CaCuScSe3 (space group #63) by r2SCAN meta-GGA (remark: has imaginary modes; without LO-TO splitting) => highest optical phonon frequency at Γ 265 1/cm
banalsite (Na2BaAl4Si4O16) (space group #45), T = 600 K by r2SCAN meta-GGA => 50% thermal conductivity accumulation frequency at 100 nm grain size 60 1/cm, 90% thermal conductivity accumulation frequency at 100 nm grain size 429 1/cm
Co2Pd2O7 (space group Fd-3m), at 600 K by r2SCAN+U (remark: metallic, and in good metals electrons carry most of the heat; the lattice part leaves out scattering by electrons, so may be too high) => lattice thermal conductivity κL 3.6 W/m·K, lattice thermal conductivity κ_pure of isotopically pure material 3.6 W/m·K, lattice thermal conductivity including grain-boundary scattering (100 nm grains) 3.1 W/m·K, phonon thermal diffusivity 0.97 mm²/s, constant-volume volumetric heat capacity ρc_v 3.77 MJ/(m³ K), specific-heat-weighted anharmonic phonon linewidth in percent of frequency 5.4
SiAs4Te7 (space group #164) by r2SCAN+rVV10 => Fermi-level DOS including spin-orbit effects 0.02 per eV per atom
Ta2C (space group Pnnm) by r2SCAN meta-GGA => superconducting critical temperature Tc at μ* = 0.10 0.00 K, superconducting critical temperature Tc at μ* = 0.16 0.00 K
Ca2W3O8 (space group #8), T = 300 K by r2SCAN+U => lattice thermal conductivity κL 11 W/m·K, lattice thermal conductivity κ_pure of isotopically pure material 11 W/m·K, lattice thermal conductivity including grain-boundary scattering (100 nm grains) 5.9 W/m·K, phonon thermal diffusivity 4.3 mm²/s, constant-volume volumetric heat capacity ρc_v 2.48 MJ/(m³ K), specific-heat-weighted anharmonic phonon linewidth in percent of frequency 1.1
LaNi2Si (space group #166) by r2SCAN meta-GGA => maximum phonon energy 47 meV
Sn3GeO8 (space group #71) by r2SCAN meta-GGA => frequency of the most intense Raman mode 633 1/cm, area percentage of the strongest Raman peak 65, Raman efficiency of the strongest peak 69 ×10⁻⁹ per cm per sr, spectrally integrated Raman efficiency (all bands) 110 ×10⁻⁹ per cm per sr, average electronic dielectric constant 4.15
CdZn4Te4S (space group #44) by r2SCAN+rVV10 and r2SCAN => stiffness matrix element C44 32.6 GPa, stiffness matrix element C55 31.4 GPa, stiffness matrix element C66 14.6 GPa
Co3Ga2Ge (space group #65) by r2SCAN meta-GGA => saturation magnetization 0.32 T, spin polarisation at the Fermi level 24 %
Ca3TeS2 (space group #164) by r2SCAN+rVV10 (remark: without LO-TO splitting) => highest optical phonon frequency at Γ 298 1/cm
Li8TaNb7O24 (space group R3), electrons by r2SCAN with spin–orbit coupling => (S²σ/τ)_max at T = 300 K 25 ×10¹⁰ W/(m K² s), (S²σ/τ)_max at T = 600 K 42 ×10¹⁰ W/(m K² s), (S²σ/τ)_max at T = 900 K 44 ×10¹⁰ W/(m K² s)